| compound | system | method | remark | bond order (Wiberg) of the P–F linkage to the departing fragment | IAO atomic charge at the P centre [e] | IAO partial charge of the leaving fluorine atom [e] | WBI(P–O, forming) |
|---|---|---|---|---|---|---|---|
| the transition state in the aqueous cleavage of the P-F bond of [PH(O)2-F]⁻ by OH⁻ | 3 further explicit waters, etchant at 1 mol/L, direct path with no adduct; at this point: P-O forms and P-F breaks | ωB97M-V/SMD//B3LYP-D4 | continuum solvation is poor at so high a charge | 0.43 | 1.94 | -0.67 | 0.29 |